Compound  Case  Method  Remark  Result
bare TiN(100)  reaction [C6H6N]* + Mo(CO)6 → [C6H6N]Mo(CO)5* + CO at a full inhibitor layer of aniline (bound by aniline → C6H6N* + ½ H2; 4.5 per nm²), 1.78 nm² cell  optB88-vdW//r2SCAN+rVV10  not checked against measurements; from a constrained structure, not a true saddle  transition-state energy (relative to the separated reactants) 4.87 eV; activation barrier (from the adsorbed state) 5.30 eV
bare cubic TaN(100), distorted  reaction [C4H9O3P]H* + MoCl5 → [C4H9O3P]MoCl4* + HCl at a full inhibitor layer of butylphosphonic acid (bound by BuPO3H2 → PC4H10O3* + ½ H2; 5.2 per nm²), less one molecule per cell,, 1.54 nm² cell  optB88-vdW//r2SCAN+rVV10  not checked against measurements; a structure isn't fully relaxed; from a constrained structure, not a true saddle; its electronic state is in doubt; the ideal slab's distortion is peculiar to this cell; the reference layer relaxed to a lower form; the true top may be higher  transition-state energy (relative to the separated reactants) 0.31 eV
clean Ru(0001)  reaction Ru(tmm)(CO)3 → C7H5O3Ru* + H* (by C-H scission; Ru(tmm)(CO)3 = tricarbonyl(trimethylenemethane)ruthenium) at a full inhibitor layer of acetone (bound by acetone → C3H5O* + ½ H2; 4.4 per nm²), A = 1.57 nm² per cell  rev-vdW-DF2//r2SCAN+rVV10  not checked against measurements; an unconfirmed saddle; the inhibitors move aside, over an unknown barrier  transition-state energy (relative to the separated reactants) 0.85 eV; activation barrier (from the adsorbed state) 1.46 eV; shift of the transition-state energy by the inhibitor (inhibited less uninhibited surface, each at its best site) 3.89 eV
bare amorphous Al2O3  reaction Mo(PhEt)2 → Mo(PhEt)* + PhEt (Mo(PhEt)2 = bis(ethylbenzene)molybdenum), 1.11 nm² cell  optB88-vdW//r2SCAN+rVV10  r2SCAN+rVV10 missed its lab check on barriers; a lower path may exist; from a constrained structure, not a true saddle; one patch of a glass that a learned potential made  transition-state energy (relative to the separated reactants) -0.74 eV
clean Cu(111)  reaction [C4H9S]* + AlH3(NMe3) → H* + [C4H9S]AlH2(NMe3) (AlH3(NMe3) = trihydrido(trimethylamine)aluminium) at a full inhibitor layer of butanethiol (bound by BuSH → C4H9S* + ½ H2; 6.1 per nm²), less one molecule per cell,, A = 1.48 nm² per cell  r2SCAN+rVV10  not checked against measurements; the top may be a constrained point on the way into the layer  transition-state energy (relative to the separated reactants) -0.13 eV
amorphous HfO2 with no terminating surface groups  reaction [C6H5N]H* + HfCl4 → [C6H5N]HfCl3* + HCl at a full inhibitor layer of aniline (bound by aniline → C6H6N* + H*; 1.7 per nm²), less one molecule per cell,, A = 1.19 nm² per cell  rev-vdW-DF2//r2SCAN+rVV10  not checked against measurements; from a constrained structure, not a true saddle; one patch of a glass that a learned potential made; the reference layer relaxed to a lower form; the true top may be higher  transition-state energy (relative to the separated reactants) -0.81 eV; activation barrier (from the adsorbed state) 1.76 eV
clean Mo(110)  reaction [C6H5N]H* + InCp → [C6H5N]In* + CpH (InCp = (cyclopentadienyl)indium) at a full inhibitor layer of aniline (bound by aniline → C6H6N* + ½ H2; 2.6 per nm²), A = 1.54 nm² per cell  rev-vdW-DF2//r2SCAN+rVV10  not checked against measurements; an unconfirmed saddle  transition-state energy (relative to the separated reactants) 1.21 eV; activation barrier (from the adsorbed state) 1.71 eV
α-cristobalite SiO2(101) with 4.9 single silanols per nm²  reaction O-H* + HfCl4 → O-HfCl3* + HCl at a full inhibitor layer of (dimethylamino)trimethylsilane (bound by SiMe3(NMe2) + H* → SiC3H9* + C2H7N; 2.5 per nm²), less one molecule per cell,, 1.63 nm² cell  optB88-vdW//r2SCAN+rVV10  not checked against measurements; from a constrained structure, not a true saddle  transition-state energy (relative to the separated reactants) -0.57 eV; activation barrier (from the adsorbed state) 0.63 eV; shift of the transition-state energy by the inhibitor (inhibited less uninhibited surface, each at its best site) 0.23 eV
amorphous Si3N4 with 4.3 NH2 and 4.3 NH per nm², carrying the product of Ru(PhEt)(Et-chd) → Ru(PhEt)* + Et-chd  reaction Ru(PhEt)* + H2 → Ru(H2)* + PhEt (with the co-reactant's H-H bond parted), A = 1.16 nm² per cell  r2SCAN+rVV10  not checked against measurements; a lower path may exist; from a constrained structure, not a true saddle; its edge-sharing tetrahedra may be unusually reactive; one patch of a glass that a learned potential made; the precursor's own reaction is doubtful; the reference surface relaxed to a lower form; the slab has a lower form; the surface rearranged as it relaxed  transition-state energy (relative to the separated reactants) 0.66 eV
AlN(0001) with 0.75 ML NH2 and 0.25 ML NH3 on the surface Al atoms, after the reaction N-H* + MoO2Br2 → N-MoO2Br* + HBr  reaction MoO2Br* + H2 → MoHOBr(OH)*, A = 1.00 nm² per cell  HSE06-D3(BJ)//r2SCAN+rVV10  not checked against measurements; the polar slab has an unscreened field; the precursor's own reaction is doubtful; the reference surface relaxed to a lower form  transition-state energy (relative to the separated reactants) 1.42 eV; reaction energy (from the separated reactants to the adsorbed products) 0.63 eV
hydroxylated ZrO2(-111) in the monoclinic phase, with 4.5 bridging OH/nm²  reaction O-H* + HfCl4 → O-HfCl3* + HCl at a full inhibitor layer of acetic acid (bound by AcOH + OH* → C2H3O2* + H2O; 4.5 per nm²), less one molecule per cell,, A = 1.33 nm² per cell  ωB97M-V//r2SCAN+rVV10  not checked against measurements  transition-state energy (relative to the separated reactants) -1.89 eV; activation barrier (from the adsorbed state) 0.71 eV; shift of the transition-state energy by the inhibitor (inhibited less uninhibited surface, each at its best site) 0.52 eV; reaction energy (from the separated reactants to the adsorbed products) -1.91 eV; reaction energy (from the separated reactants to the separated products) -1.22 eV
OH-terminated wurtzite ZnO(0001) with a bridging hydroxyl density of 5.6 nm⁻²  reaction Ru(EtCp)2 → Ru(EtCp)* + EtCp* (Ru(EtCp)2 = bis(ethylcyclopentadienyl)ruthenium) at a full inhibitor layer of aniline (bound by aniline + OH* → C6H6N* + H2O; 4.9 per nm²), A = 1.44 nm² per cell  rev-vdW-DF2//r2SCAN+rVV10  not checked against measurements; from a constrained structure, not a true saddle; the polar slab has an unscreened field  transition-state energy (relative to the separated reactants) 8.94 eV; activation barrier (from the adsorbed state) 9.62 eV; shift of the transition-state energy by the inhibitor (inhibited less uninhibited surface, each at its best site) 8.16 eV